amorphous Ga-Zn-O with Ga:Zn = 2:1, O atom (bonded to 3 Ga; 3.43 Å from the defect) at an O vacancy with one H 2.5 Å away (charge -1; as H on metal; the missing O was bonded to 2 Ga and 2 Zn; the metals nearest to the vacant site are Zn at 1.6 Å, Ga at 2.1 Å, Ga at 2.2 Å, Zn at 2.4 Å and Ga at 3.6 Å) by HSE06 on r²SCAN geometries (remark: such values missed their lab check; a learned potential made the glass; metals trap two of the electrons) → oxygen-17 quadrupolar coupling C_Q 6.74 MHz
amorphous In-Zn oxide (In:Zn = 1:3), O atom (bonded to 2 In and 2 Zn; 3.23 Å from the defect) at an O vacancy holding one H (charge -1; as H on metal; the missing O was bonded to 1 In and 3 Zn; nearest metals Zn at 1.9 Å, Zn at 2.1 Å, Zn at 2.1 Å, In at 2.2 Å and Zn at 3.1 Å) by r2SCAN meta-GGA (remark: such values missed their lab check; a learned potential made the glass; it may ionize in a larger cell; metals trap two of the electrons, and in HSE06 such forms are almost never as stable as charge +1) → oxygen-17 quadrupolar coupling C_Q -1.76 MHz, quadrupolar asymmetry parameter η_Q 0.16
amorphous Ga-Zn-O with Ga:Zn = 5:1, O atom (bonded to 3 Ga; 3.23 Å from the defect) at an O vacancy holding one H (charge -1; as H on metal; the missing O was bonded to 2 Ga and 2 Zn; nearest metals Zn at 1.6 Å, Ga at 1.8 Å, Ga at 2.1 Å, Zn at 2.2 Å and Ga at 3.2 Å) by HSE06 on r²SCAN geometries (remark: such values missed their lab check; a learned potential made the glass; metals trap two of the electrons; the sign means little, as η is near 1) → oxygen-17 quadrupolar coupling C_Q 3.94 MHz
amorphous In-Zn-O with In:Zn = 2:1, O atom (bonded to 3 In; 3.70 Å from the defect) at an O vacancy holding two H (charge +2; as one H on metal and a hydroxyl; the missing O was bonded to 4 In; nearest metals In at 2.1 Å, In at 2.3 Å, In at 2.3 Å, In at 2.7 Å and Zn at 3.7 Å) by r2SCAN meta-GGA (remark: such values missed their lab check; a learned potential made the glass) → oxygen-17 quadrupolar coupling C_Q 5.59 MHz, quadrupolar asymmetry parameter η_Q 0.32
amorphous In-Ga-Zn-O (In:Ga:Zn = 10:1:1), O atom (bonded to 3 In and 1 Ga; 3.21 Å from the defect) at an O vacancy holding one H (charge +1; as H on metal; the missing O was bonded to 1 In, 1 Ga and 1 Zn; nearest metals Ga at 1.8 Å, Zn at 2.0 Å, In at 2.2 Å, In at 3.3 Å and In at 3.7 Å) by HSE06 on r²SCAN geometries (remark: such values missed their lab check; a learned potential made the glass; the structure isn't a minimum in HSE06) → oxygen-17 quadrupolar coupling C_Q 3.11 MHz
amorphous In-Ga oxide (In:Ga = 3:1), O atom (bonded to 3 In and 1 Ga; 3.93 Å from the defect) at an O vacancy holding one H (charge +1; as H on metal; the missing O was bonded to 3 In and 1 Ga; nearest metals In at 2.0 Å, In at 2.1 Å, Ga at 2.1 Å, In at 2.7 Å and Ga at 3.7 Å) by r2SCAN meta-GGA (remark: such values missed their lab check; a learned potential made the glass) → oxygen-17 quadrupolar coupling C_Q -2.27 MHz, quadrupolar asymmetry parameter η_Q 0.19
amorphous InGaZnO4 of low density (5.24 g/cm³), O atom (bonded to 1 Ga and 2 Zn; 2.98 Å from the defect) at an O vacancy (charge +2; the missing O was bonded to 1 In, 1 Ga and 1 Zn; nearest metals Ga at 2.4 Å, In at 2.5 Å, Zn at 2.6 Å, Ga at 2.8 Å and Zn at 3.3 Å) by HSE06 on r²SCAN geometries (remark: such values missed their lab check; a learned potential made the glass; the sign means little, as η is near 1) → oxygen-17 quadrupolar coupling C_Q -3.85 MHz
amorphous In-Ga oxide (In:Ga = 1:1), O atom (bonded to 1 In and 2 Ga at 1.83 to 2.05 Å), defect-free, quenched sample 8 by HSE06 on r²SCAN geometries (remark: such values missed their lab check; a learned potential made the glass) → oxygen-17 quadrupolar coupling C_Q 4.75 MHz